Computed values

Within DFT-r2SCAN, a dilute Rh solute in W (space group Im-3m) is found to have a heat of solution of rhodium on the tungsten sublattice of 1.08 eV, an E_sol(Rh_W) at the solubility limit of 1.48 eV and a volume change per Rh atom substituting for W of -1.5 Å3.